Calculated properties

| Compound | Symmetry | Theory | Ratio of bulk modulus to shear modulus | Longitudinal wave speed c$_L$ [km/s] | Shear-wave speed c$_s$ [km/s] | Average elastic wave velocity v$_m$ [km/s] | Debye temperature [K] | κ$_L$,min [W m-1 K-1] |
|---|---|---|---|---|---|---|---|---|
| tetragonal UOCl$_4$ | No. 87 | r2SCAN+rVV10 | 1.66 | 3.06 | 1.77 | 1.96 | 197 | 0.42 |
| Ni2V3W(PO4)6 | P1 | r2SCAN+U | 2.76 | 7.45 | 3.68 | 4.13 | 536 | 1.6 |